Simulation summary

Within r2SCAN+rVV10, CaLuAgTe₃ (P2₁/m, #11) is found to have a shear elastic modulus of 19 GPa and a Young modulus of 51 GPa.
In₂TeS₂ (I4₁md, #109) was studied in r2SCAN+rVV10, where its shear elastic modulus equals 13 GPa and its Young modulus equals 33 GPa.
Ba₂LaTaO₆ (Fm3̄m, #225) was studied in r2SCAN, where its shear elastic modulus equals 49 GPa and its Young modulus equals 132 GPa.
Ba4As2Te (I-42d) was studied in r2SCAN+rVV10, where its shear elastic modulus equals 20 GPa and its Young modulus equals 50 GPa.
hafnium dodecaboride (Fm3̄m, #225) was studied in r2SCAN, where its shear elastic modulus equals 215 GPa and its Young modulus equals 497 GPa.
Within r2SCAN, Hf₆Nb₂Mn₁₁ (R3̄m, #166) is found to have a shear elastic modulus of 86 GPa and a Young modulus of 200 GPa.
Within r2SCAN+rVV10, bismuth arsenide (C2/m, #12) is found to have a shear elastic modulus of 16 GPa and a Young modulus of 40 GPa.
barium manganese fluoride (Cmc2₁, #36) was studied in r2SCAN+U, where its shear elastic modulus equals 24 GPa and its Young modulus equals 62 GPa.
MnFeSc2O6 (Cm) was studied in r2SCAN+U, where its shear elastic modulus equals 82 GPa and its Young modulus equals 214 GPa.
Within r2SCAN+U, double perovskite Sr₂FeOsO₆ is found to have a shear elastic modulus of 78 GPa and a Young modulus of 204 GPa.
AlAsF₆ (R3̄, #148) was studied in r2SCAN+rVV10, where its shear elastic modulus equals 38 GPa and its Young modulus equals 86 GPa.
NbCrMnGaC₂ (P6̄m2, #187) was studied in PBEsol, where its shear elastic modulus equals 110 GPa and its Young modulus equals 278 GPa.